When La2TlO4F (space group C2/m) is calculated with B3PW91, the calculated direct gap Eg,dir is 3.407 eV. We ran r2SCANh on KCsLiVTe4 (space group I-4) and found that its atomic volume is 39 Å3/atom. When cubic Sc3Si (space group Pm-3m, #221) (lattice parameters set to Sc3Ga values) is calculated with HSE06 hybrid DFT, the calculated band gap is 0.0 eV. We ran r2SCAN meta-GGA on tetragonal CuGa3P2Se2 (space group P-4m2, #115) and found that its frequency of the lowest Γ-point optical mode (negative values denote imaginary frequencies) is 60.67 cm⁻¹, its mean phonon thermal conductivity κph at a temperature of 300 K is 11.02 W/m·K, its κph(300 K) perpendicular to the c axis is 12.94 W/m·K, its κL,c(300 K) is 7.173 W/m·K and its average lattice thermal conductivity of the isotopically pure crystal at 300 K is 11.24 W/m·K. We ran HSE06 hybrid DFT on hexagonal Al3PtSi2Zr3 (space group P-62m, #189) and found that its frequency of the lowest Γ-point optical mode (negative values denote imaginary frequencies) is 68.97 cm⁻¹. When rhombohedral ordered In0.75Ga0.25P (space group R-3m, #166) is calculated with HSE06 hybrid DFT, the atomic volume is 20 Å3/atom. When MgO2 (space group Pa-3) (-1.5% biaxial strain in the (001) plane) is calculated with HISS, the frequency of the lowest Γ-point optical mode (negative values denote imaginary frequencies) is 227.5 cm⁻¹. We ran r2SCAN meta-GGA on monoclinic Fe3LaSi6Y2 (space group C2/m, #12) and found that its density of states within about 0.4 eV of the Fermi energy is 0.674 states/eV per atom, its highest Γ-point phonon frequency of the simulation cell is 398.5 cm⁻¹ and its alloy formation enthalpy from the R-3m parent compounds LaFeSi2 and YFeSi2 is 15.22 meV per atom.